hydroxylated α-Al2O3(0001), with 15.3 bridging OH per nm², Mg atom (bonded to 3 C, and to 3 O of the surface) of intact adsorbed MgCp2, coverage 0.73 per nm² by PBEsol ΔSCF on r2SCAN+rVV10 geometries (remark: its lab check passed, but had no case like this; partly dissociated, with a bond stretched by over 18%; its calibration, in a metal, may not carry over) -> Mg 2p3/2 BE (vs. E_vac of the adsorbate-free surface, one-point calibration to experiment) 53.64 eV